Calculated properties

When the carbon–platinum neutral-atom pair in isolation (most stable electronic state found, E = 0 for the dissociated atoms) is calculated with scalar-relativistic Hartree-Fock (remark: not checked against measurements), the two-body interaction energy at 0.2 Å separation is 7371.4 eV, the two-body interaction energy at 0.25 Å separation is 4534.6 eV, the two-body interaction energy at 0.3 Å separation is 2969.0 eV, the two-body interaction energy at 0.35 Å separation is 2001.9 eV, the two-body interaction energy at 0.4 Å separation is 1387.6 eV and the two-body interaction energy at 0.45 Å separation is 990.4 eV. We ran scalar-relativistic Hartree-Fock on the titanium–rhenium neutral-atom pair in isolation (most stable electronic state found, E = 0 for the dissociated atoms) (remark: not checked against measurements) and found that its two-body interaction energy at 0.7 Å separation is 661.5 eV, its two-body interaction energy at 0.8 Å separation is 379.7 eV and its two-body interaction energy at 0.9 Å separation is 222.6 eV. We ran scalar-relativistic CCSD(T) on the fluorine–aluminum neutral-atom pair in isolation (most stable electronic state found, E = 0 for the dissociated atoms) (remark: not checked against measurements) and found that its two-body interaction energy at 0.35 Å separation is 815.7 eV, its two-body interaction energy at 0.4 Å separation is 573.9 eV, its two-body interaction energy at 0.45 Å separation is 415.3 eV, its two-body interaction energy at 0.5 Å separation is 309.1 eV, its two-body interaction energy at 0.6 Å separation is 186.0 eV and its two-body interaction energy at 0.7 Å separation is 122.9 eV. We ran scalar-relativistic r2SCAN on the silicon–thallium neutral-atom pair in isolation (most stable electronic state found, E = 0 for the dissociated atoms) (remark: not checked against measurements; lacks spin-orbit coupling, which matters here) and found that its two-body interaction energy at 1.6 Å separation is 9.741 eV, its two-body interaction energy at 1.8 Å separation is 3.186 eV, its two-body interaction energy at 2 Å separation is 0.196 eV, its two-body interaction energy at 2.2 Å separation is -1.450 eV and its two-body interaction energy at 2.4 Å separation is -2.138 eV. We ran scalar-relativistic LDA on the chromium–niobium neutral-atom pair in isolation (most stable electronic state found, E = 0 for the dissociated atoms) (remark: not checked against measurements) and found that its two-body interaction energy at 1.2 Å separation is 26.69 eV, its two-body interaction energy at 1.3 Å separation is 12.06 eV, its two-body interaction energy at 1.4 Å separation is 3.509 eV, its two-body interaction energy at 1.5 Å separation is -1.164 eV, its two-body interaction energy at 1.6 Å separation is -3.404 eV and its two-body interaction energy at 1.8 Å separation is -4.495 eV. We ran scalar-relativistic MP2 on the manganese–tantalum neutral-atom pair in isolation (most stable electronic state found, E = 0 for the dissociated atoms) (remark: not checked against measurements; lacks spin-orbit coupling, which matters here; far from CCSD(T), as second order isn't enough) and found that its two-body interaction energy at 1.5 Å separation is -7.328 eV and its two-body interaction energy at 1.6 Å separation is -9.936 eV. We ran scalar-relativistic ωB97M-V on an isolated pair of neutral Ge and Pb atoms (lowest electronic state found, relative to the separate atoms) (remark: not checked against measurements; lacks spin-orbit coupling, which matters here) and found that its two-body interaction energy at 1.8 Å separation is 4.602 eV, its two-body interaction energy at 2 Å separation is 0.674 eV, its two-body interaction energy at 2.2 Å separation is -1.257 eV and its two-body interaction energy at 2.4 Å separation is -1.972 eV. When an isolated pair of neutral Si and Sn atoms (lowest electronic state found, relative to the separate atoms) is calculated with scalar-relativistic ωB97M-V (remark: not checked against measurements), the two-body interaction energy at 0.25 Å separation is 7537.1 eV, the two-body interaction energy at 0.3 Å separation is 5020.5 eV, the two-body interaction energy at 0.35 Å separation is 3490.9 eV, the two-body interaction energy at 0.4 Å separation is 2458.4 eV, the two-body interaction energy at 0.5 Å separation is 1309.9 eV and the two-body interaction energy at 0.6 Å separation is 767.6 eV. When the boron–molybdenum neutral-atom pair in isolation (most stable electronic state found, E = 0 for the dissociated atoms) is calculated with scalar-relativistic r2SCAN (remark: not checked against measurements), the two-body interaction energy at 0.4 Å separation is 864.9 eV, the two-body interaction energy at 0.45 Å separation is 624.6 eV, the two-body interaction energy at 0.5 Å separation is 462.4 eV, the two-body interaction energy at 0.6 Å separation is 268.0 eV, the two-body interaction energy at 0.7 Å separation is 160.1 eV and the two-body interaction energy at 0.8 Å separation is 95.44 eV. We ran scalar-relativistic ωB97M-V on an isolated pair of neutral F and Ar atoms (lowest electronic state found, relative to the separate atoms) (remark: not checked against measurements) and found that its two-body interaction energy at 1.4 Å separation is 6.101 eV, its two-body interaction energy at 1.5 Å separation is 4.098 eV, its two-body interaction energy at 1.6 Å separation is 2.685 eV, its two-body interaction energy at 1.8 Å separation is 1.067 eV, its two-body interaction energy at 2 Å separation is 0.379 eV and its two-body interaction energy at 2.2 Å separation is 0.109 eV. We ran scalar-relativistic r2SCAN on the argon–xenon neutral-atom pair in isolation (most stable electronic state found, E = 0 for the dissociated atoms) (remark: this method missed its lab check on noble gases' repulsion below 80 eV) and found that its two-body interaction energy at 2 Å separation is 8.904 eV, its two-body interaction energy at 2.2 Å separation is 4.980 eV, its two-body interaction energy at 2.4 Å separation is 2.723 eV, its two-body interaction energy at 2.6 Å separation is 1.451 eV, its two-body interaction energy at 2.8 Å separation is 0.749 eV and its two-body interaction energy at 3 Å separation is 0.372 eV. We ran scalar-relativistic Hartree-Fock on the cesium–tungsten neutral-atom pair in isolation (most stable electronic state found, E = 0 for the dissociated atoms) (remark: not checked against measurements; lacks spin-orbit coupling, which matters here) and found that its two-body interaction energy at 2 Å separation is 8.541 eV, its two-body interaction energy at 2.2 Å separation is 4.695 eV, its two-body interaction energy at 2.4 Å separation is 2.745 eV, its two-body interaction energy at 2.6 Å separation is 1.659 eV and its two-body interaction energy at 2.8 Å separation is 0.997 eV. We ran scalar-relativistic LDA on the sulfur–mercury neutral-atom pair in isolation (most stable electronic state found, E = 0 for the dissociated atoms) (remark: not checked against measurements) and found that its two-body interaction energy at 1.3 Å separation is 34.71 eV, its two-body interaction energy at 1.4 Å separation is 21.52 eV, its two-body interaction energy at 1.5 Å separation is 12.84 eV, its two-body interaction energy at 1.6 Å separation is 7.162 eV, its two-body interaction energy at 1.8 Å separation is 1.220 eV and its two-body interaction energy at 2 Å separation is -0.900 eV. We ran scalar-relativistic PBE0 on the nitrogen–strontium neutral-atom pair in isolation (most stable electronic state found, E = 0 for the dissociated atoms) (remark: not checked against measurements) and found that its two-body interaction energy at 1 Å separation is 41.68 eV, its two-body interaction energy at 1.1 Å separation is 24.40 eV, its two-body interaction energy at 1.2 Å separation is 14.19 eV, its two-body interaction energy at 1.3 Å separation is 8.099 eV, its two-body interaction energy at 1.4 Å separation is 4.365 eV and its two-body interaction energy at 1.5 Å separation is 1.981 eV. When the copper–yttrium neutral-atom pair in isolation (most stable electronic state found, E = 0 for the dissociated atoms) is calculated with scalar-relativistic ωB97M-V (remark: not checked against measurements), the two-body interaction energy at 0.25 Å separation is 11436.9 eV, the two-body interaction energy at 0.3 Å separation is 7390.1 eV, the two-body interaction energy at 0.35 Å separation is 4932.9 eV, the two-body interaction energy at 0.4 Å separation is 3443.6 eV, the two-body interaction energy at 0.45 Å separation is 2457.2 eV and the two-body interaction energy at 0.5 Å separation is 1792.3 eV. When the phosphorus–tellurium neutral-atom pair in isolation (most stable electronic state found, E = 0 for the dissociated atoms) is calculated with scalar-relativistic LDA (remark: not checked against measurements), the two-body interaction energy at 1.2 Å separation is 59.00 eV, the two-body interaction energy at 1.3 Å separation is 38.83 eV, the two-body interaction energy at 1.4 Å separation is 24.48 eV, the two-body interaction energy at 1.5 Å separation is 14.36 eV, the two-body interaction energy at 1.6 Å separation is 7.355 eV and the two-body interaction energy at 1.8 Å separation is -0.467 eV. We ran scalar-relativistic MP2 on the oxygen–rubidium neutral-atom pair in isolation (most stable electronic state found, E = 0 for the dissociated atoms) (remark: not checked against measurements) and found that its two-body interaction energy at 1.6 Å separation is 0.656 eV, its two-body interaction energy at 1.8 Å separation is -1.506 eV and its two-body interaction energy at 2 Å separation is -2.530 eV. We ran scalar-relativistic CCSD(T) on an isolated pair of neutral V and Bi atoms (lowest electronic state found, relative to the separate atoms) (remark: not checked against measurements; lacks spin-orbit coupling, which matters here; less sure, as one determinant describes the pair poorly) and found that its two-body interaction energy at 1.4 Å separation is 39.95 eV and its two-body interaction energy at 2.4 Å separation is -1.201 eV. When the molybdenum–iodine neutral-atom pair in isolation (most stable electronic state found, E = 0 for the dissociated atoms) is calculated with scalar-relativistic MP2 (remark: not checked against measurements), the two-body interaction energy at 1.4 Å separation is 54.20 eV, the two-body interaction energy at 1.5 Å separation is 35.51 eV, the two-body interaction energy at 1.6 Å separation is 23.04 eV, the two-body interaction energy at 1.8 Å separation is 8.447 eV, the two-body interaction energy at 2 Å separation is 1.594 eV and the two-body interaction energy at 2.2 Å separation is -1.463 eV. When the fluorine–hafnium neutral-atom pair in isolation (most stable electronic state found, E = 0 for the dissociated atoms) is calculated with scalar-relativistic LDA (remark: not checked against measurements), the two-body interaction energy at 0.2 Å separation is 10143.9 eV, the two-body interaction energy at 0.25 Å separation is 6200.1 eV, the two-body interaction energy at 0.3 Å separation is 4009.5 eV, the two-body interaction energy at 0.35 Å separation is 2662.8 eV, the two-body interaction energy at 0.4 Å separation is 1825.0 eV and the two-body interaction energy at 0.45 Å separation is 1291.0 eV. When the sodium–scandium neutral-atom pair in isolation (most stable electronic state found, E = 0 for the dissociated atoms) is calculated with scalar-relativistic ωB97M-V (remark: not checked against measurements), the two-body interaction energy at 0.125 Å separation is 11456.5 eV, the two-body interaction energy at 0.15 Å separation is 8353.7 eV, the two-body interaction energy at 0.2 Å separation is 4812.3 eV, the two-body interaction energy at 0.25 Å separation is 3009.5 eV, the two-body interaction energy at 0.3 Å separation is 2023.4 eV and the two-body interaction energy at 0.35 Å separation is 1444.0 eV. We ran scalar-relativistic Hartree-Fock on the silicon–selenium neutral-atom pair in isolation (most stable electronic state found, E = 0 for the dissociated atoms) (remark: not checked against measurements) and found that its two-body interaction energy at 1.1 Å separation is 56.30 eV, its two-body interaction energy at 1.2 Å separation is 36.84 eV, its two-body interaction energy at 1.3 Å separation is 23.01 eV, its two-body interaction energy at 1.4 Å separation is 13.32 eV, its two-body interaction energy at 1.5 Å separation is 6.711 eV and its two-body interaction energy at 1.6 Å separation is 2.353 eV. We ran scalar-relativistic MP2 on an isolated pair of neutral Be and Ru atoms (lowest electronic state found, relative to the separate atoms) (remark: not checked against measurements) and found that its two-body interaction energy at 0.125 Å separation is 8157.3 eV, its two-body interaction energy at 0.15 Å separation is 5898.4 eV, its two-body interaction energy at 0.2 Å separation is 3460.0 eV, its two-body interaction energy at 0.25 Å separation is 2244.1 eV, its two-body interaction energy at 0.3 Å separation is 1509.5 eV and its two-body interaction energy at 0.35 Å separation is 1033.7 eV. We ran scalar-relativistic r2SCAN on the aluminum–strontium neutral-atom pair in isolation (most stable electronic state found, E = 0 for the dissociated atoms) (remark: not checked against measurements) and found that its two-body interaction energy at 1.1 Å separation is 75.23 eV, its two-body interaction energy at 1.2 Å separation is 52.28 eV, its two-body interaction energy at 1.3 Å separation is 36.07 eV, its two-body interaction energy at 1.4 Å separation is 25.04 eV, its two-body interaction energy at 1.5 Å separation is 17.57 eV and its two-body interaction energy at 1.6 Å separation is 12.51 eV.